Calculated properties

r2SCAN on HSE06 geometries gives a Ge_Ti center in anatase TiO2 (charge +1, spin 1/2, about Cs symmetry, nucleus: Ge with 6 O at 1.83 to 1.97 Å, part of the defect, 1.97 Å from the atom with the most spin) a ⁷³Ge quadrupolar coupling constant of 12.8 MHz and an atomic spin population (Voronoi partitioning) of -0.009 electrons. PBEsol on r2SCAN+rVV10 geometries predicts that perovskite SrHfO3 containing 1 Sr vacancy and 2 interstitial H per 8 formula units (lowest arrangement found, stress-free, space group Pm, pseudocubic axes a ≤ b ≤ c) (remark: not checked against measurements) has a mean Z*_aa(O) of -2.67 e, a mean oxygen dynamical effective charge along the b axis of -2.69 e, an average Born effective charge of O along the c axis of -2.55 e, a mean Z*_aa(H) of 0.42 e, a mean hydrogen dynamical effective charge along the b axis of 0.37 e and an average Born effective charge of H along the c axis of 0.44 e. ωB97M-V//ωB97X-D3(BJ) predicts that gaseous Ti(NMe2)(OH)⁺ (cation of: (dimethylamido)(hydroxo)titanium) has a 2S+1 (ground state) of 2. HSE06 on r2SCAN+rVV10 geometries predicts that Ta-doped 2H-MoSe2 (P63/mmc, 12.5% of Mo sites substituted, 2.0×10²¹ cm⁻³) (bulk layered crystal, periodic array of neutral dopants, at the undoped r2SCAN+rVV10 lattice, no spin-orbit coupling) (remark: this method missed its lab check; the sampled k-points may miss some valleys) has an optical m* for p-type carriers of 0.897 m0 and a bare plasma energy of 1.76 eV. a collision-limit estimate on ωB97M-V//PBE0-D3(BJ) with Lindemann falloff predicts that the gas-phase reaction Al(CH3CH(CH2)CH3)2(EtCp) → Al(CH3CH(CH2)CH3)(EtCp) + CH3CH(CH2)CH3 (remark: not checked against measurements) has a log10 of the upper limit to the rate constant in s⁻¹ at 300 °C in 100 Pa of N2 of -8.5. r2SCAN+rVV10 predicts that a Cl atom (bonded to Zr, and to Ti of the surface; one of 4 alike) of intact adsorbed ZrCl4 on bare (100) face of TiN (coverage 0.86 per nm²) has a Cl-Zr bond distance of 2.49 Å, an adsorbate–substrate bond distance d(Cl–Ti) of 2.58 Å and a z coordinate relative to the highest non-hydrogen atom of the slab without adsorbate of 2.5 Å. PBE0-D3(BJ)//ωB97X-D3(BJ) gives gaseous NbF4 (name: niobium tetrafluoride) (remark: not checked against measurements) a vertical ionisation energy (VIE) of 9.04 eV, an adiabatic ionization potential of 8.19 eV, an EA_v of 0.48 eV, an adiabatic electron affinity (AEA) of 1.37 eV and a first VDE of the corresponding monoanion of 2.32 eV. r2SCAN+rVV10 with PBEsol's Born charges and ε∞ gives an anatase TiO2 supercell of 16 formula units with 1 Ti replaced by Mg and 1 O vacancy (lowest arrangement found, stress-free, space group Pm, the ideal anatase cell's axes a ≤ b, single domain at 0 K and fixed strain) (remark: this method missed its lab check; the cell is polar, so this may be a frozen ferroelectric's response) a mean zero-frequency dielectric permittivity ε(0) of 43.3, a static k-value in the a direction of 51.8, a static κ along the b axis of 54.5 and a static permittivity ε_c of 23.5. r2SCAN predicts that a near-interface C dangling bond backed by three Si, Al2O3 on 4H-SiC(0001) (1.0 Å into the 4H-SiC from interface 2, the C face, (000-1), of 4H-SiC against Al2O3) (remark: one site in one model; shallow levels aren't counted) has a thermodynamically stable charge state with E_F at the 4H-SiC valence band maximum of 0.00 e and an equilibrium defect charge with E_F aligned to the bottom of the conduction band of 4H-SiC of -1 e. DD-PBE0 gives O-site F in amorphous In-Zn mixed oxide ([In]:[Zn] = 1:3) (at an O site originally bonded to In at 2.08 Å, In at 2.11 Å, Zn at 2.15 Å, In at 2.35 Å) (remark: a learned potential made the glass; not checked against measurements; one site in one model) a (+/-) defect level below the bottom of the conduction band of -1.47 eV. transition-state theory on r2SCAN+rVV10 gives the reaction Mo(CO)6 → Mo(CO)5* + CO* at a full inhibitor layer of octylphosphonic acid (bound by OctPO3H2 → PC8H18O3* + ½ H2; 5.4 per nm²), less one molecule per cell, on bare (110) face of tungsten (1.48 nm² cell, gas at 10 Pa) (remark: not checked against measurements; from a constrained structure, not a true saddle; the final products' energy is unknown; the inhibitors move aside, over an unknown barrier; the reference layer relaxed to a lower form; the top may be a constrained point on the way into the layer; with estimated vibrations) a log10 of the site-normalised net rate (s⁻¹) at 150 °C, parallel reactions not considered of -44.4, a log10 of the site-normalised net rate (s⁻¹) at 250 °C, parallel reactions not considered of -36.1 and a log10 of the site-normalised net rate (s⁻¹) at 350 °C, parallel reactions not considered of -30.3. r2SCAN+rVV10 predicts that the etch step (*Ge)2GeCl2 + Cl2(g) → (*Ge)GeCl3 + *GeCl (Cl2 breaking the Ge-Ge back bond; once the site has reacted with 1 Cl2) on (2×1)-reconstructed Ge(100) carrying one Cl on every dimer atom (1.28 nm² cell) (remark: includes the strain of a crowded layer) has a zero-point correction to the activation barrier from the adsorbed state of -0.01 eV, a ΔZPE of the transition state relative to the separated reactants of 0.01 eV, a ZPE contribution to the adsorption energy of the unreacted adsorbed state of 0.01 eV and a ZPVE correction to ΔE_rxn (product relative to separated reactants) of 0.03 eV. LDA on r2SCAN+rVV10 geometries gives a free-standing (100) film of 6 cation layers cut from polar orthorhombic (Pca21) HfO2 (polar axis c, 1×2 cell, bare, doped with 1 Si for Hf per 51 Å² cell, dopants in the second cation layer) (remark: the same calculation in r2SCAN+rVV10 missed its lab check; the doped film is only metastable; includes the doped film's leaving its phase with the dopants in the middle) a segregation energy E_seg with respect to the middle of the film (negative values favor segregation) of -0.041 eV per Si. HSE06 (partly with r2SCAN force constants) + T-matrix and Boltzmann transport gives a Sr_In center in bixbyite In2O3 (Ia-3) (S6-symmetric In site, charge -1, no free-carrier scattering, 1e20 defects/cm³) (remark: the same calculation in r2SCAN missed its lab check on dopants that give free carriers) a mode-averaged phonon scattering rate at 0.5 THz due solely to defect-induced mass disorder of 0.00082 ns⁻¹, a mode-averaged phonon scattering rate at 1 THz due solely to defect-induced mass disorder of 0.013 ns⁻¹, a mode-averaged phonon scattering rate at 1.5 THz due solely to defect-induced mass disorder of 0.069 ns⁻¹, a mode-averaged phonon scattering rate at 2 THz due solely to defect-induced mass disorder of 0.25 ns⁻¹, a mode-averaged phonon scattering rate at 3 THz due solely to defect-induced mass disorder of 3.3 ns⁻¹ and a mode-averaged phonon scattering rate at 4 THz due solely to defect-induced mass disorder of 7.0 ns⁻¹. rev-vdW-DF2 predicts that Ru(Me-amd) adsorbed on Ru/Si-terminated CsCl-type RuSi(110) (Me-amd: N,N'-dimethylacetamidinate) has a nearest-neighbour Ru_ads–Si_surf distance of 2.35 Å, a minimum Ru(ads)-Ru(surf) bond distance of 2.45 Å, a d(Ru–N) in the adsorbate of 2.09 Å, a longest C-N bond length in the adsorbate of 1.44 Å, a d(Ru–C) in the adsorbate of 2.48 Å and an adsorbate C–C bond length of 1.50 Å. r2SCAN + spin-orbit coupling + Boltzmann transport with a constant mean free path predicts that parkerite-type Pd3Bi2Se2 (r2SCAN structure, axes c < b < a) (remark: the same calculation in r2SCAN missed its lab check; the mean Hall coefficient's sign depends on the scattering that is assumed) has a direction-averaged ordinary low-field Hall coefficient R_H at 295 K (negative for electrons) of -2.77 ×10⁻¹⁰ m³/C.